Calculated properties

- FrGaSSe(100) surface (No. 2), 5.5 Å thick layer: HLE16 electron affinity 2.5 eV
- Mg$_{2}$Rh$_{3}$In(101) surface (No. 123), 11.9 Å thick layer: MS1 (remark: doubtful: it includes the strain energy of another functional's geometry) specific surface energy 1.9 J/m2